DFT results

compound; symmetry; system; functional; remark; result
Cd3SSe2; P3m1; neutral Se vacancy (V_{Se}) (site 3 of 4), 36-atom supercell, referenced to the pure elements; DFT-r2SCAN; -; defect formation energy 3.06 eV
Bi2Sb4Se3Te6; P3m1; Pb substitutional on Bi (Pb_{Bi}) (next to 6 Te), substituted fraction x = 1/6; PET-OMat-S+D3(BJ) (machine-learned potential); -; ΔE_sub -0.07 eV
SnGe3Si10; R3m; neutral Ge vacancy (V_{Ge}) (site 1 of 3), 42-site supercell; GFN1-xTB (tight binding); -; D(E) averaged from about 0.4 eV below to about 0.4 eV above E_F 0.181 states/eV per atom
PtLaGe3; P2/m; Al substitutional on Ge (Al_{Ge}) (site 2 of 3), with 8.33% aluminum; DFT-r2SCAN; -; D(E) averaged from about 0.4 eV below to about 0.4 eV above E_F 0.330 states/eV per atom
Al3Ag3Co2; Cm; (010) face, thickness t = 7.2 Å; HSE03; -; "D(E) averaged from about 0.2 eV below to about 0.2 eV above E_F 0.290 states/eV per atom; spin polarization near the Fermi level -2.66 %; maximum local spin moment 1.994 μ_B"
Zn3Pd; I4/mmm; (100) face, thickness t = 5.5 Å; DFT-r2SCAN; -; D(E) averaged from about 0.2 eV below to about 0.2 eV above E_F 0.342 states/eV per atom
V3Cr4; R3m; (11-20) surface, 8.1 Å film; r²SCAN+rVV10; -; workfunction 4.92 eV
SnIn2ZnSb4; I-42m; (100) face, thickness t = 16.0 Å; DFT (LDA); doubtful: it includes the strain energy of another functional's geometry; γ_surf 0.82 J m-2
fluorite-type PtSn2; Fm-3m; Ir substituting for Pt, 1 in 8; DFT-HSE06; doubtful; D(E) averaged from about 0.4 eV below to about 0.4 eV above E_F 0.240 states/eV per atom
Mg2Rh; I4/mmm; (110) surface, 11.2 Å film; DFT-PBEsol; -; workfunction 4.08 eV
Ru2ScLiO6; Pmc21; -; PBEsol+DMFT; -; calculated band-gap energy 0.00 eV
CoNiInSb; P21; (100) surface, 19.4 Å film; DFT-HSE06; -; workfunction 4.44 eV